Simulation summary

In4P3As(11-20) slab (space group R3m), film thickness 6.3 Å | r²SCAN | theoretical band gap Eg 0.88 eV